Computed values

We ran DFT-r2SCAN on ScNi7 (Fm-3m) and found that its ⟨V_Bader⟩(Sc) is 8.9 Å³ and its ⟨V_Bader⟩(Ni) is 11.8 Å³.